With DFT (r2SCAN), we obtain for LuCuZn2O4 (10-14) (No. 166) a surface formation energy of 1.1 J/m².